Calculated properties

[PBE+D3(BJ)] InAlN2 (Pmn21), +1.5% biaxial strain in the (001) plane: calculated E_g = 1.04 eV; vs measured: Al0.5In0.5N (alloy, wurtzite, P63mc): optical gap = 2.56 eV (film, sputtered on sapphire, degenerate n-type 10^20-10^21 cm-3, Burstein-Moss shifted)